First-principles data

When a Zn atom (bonded to 4 O at 1.98 to 2.00 Å) in a-InGaZnO₄ model prepared by cooling at 3 K/ps (defect-free, quenched sample 7) is calculated with LAK on r2SCAN geometries (remark: such values missed their lab check; a learned potential made the glass), the C_Q (e²qQ/h) of ⁶⁷Zn is -13.7 MHz.